Within r²SCAN on r²SCAN+rVV10 geometries, a vacuum-separated HfO2 (110) slab containing 6 cation planes and constructed from the tetragonal structure (space group P42/nmc) (3.6 × 3.6 × 5.2 Å cell setting, +3% equibiaxial strain, adsorbate-free, no symmetry breaking allowed) (remark: not checked against measurements; keeps its phase only while its symmetry is held) is found to have a surface energy σ (mean of both faces, relative to the equally strained crystal) of 2.20 J/m2, an energy relative to the unstrained bulk monoclinic (P21/c) phase of 839.4 meV per cation and a size of the vacuum-level shift from one face to the other of 0.00 eV.
Within RPBE//r²SCAN+rVV10, the removal of one surface atom as H2O(g) on hydroxylated α-quartz SiO2(0001) with 9.7 geminal silanols per nm², after adsorption of 5.6 HCl per nm² (1.44 nm² supercell) (remark: not checked against measurements; an upper bound) is found to have a removal energy at the easiest site found, with any ligands taken from the surface of 0.58 eV.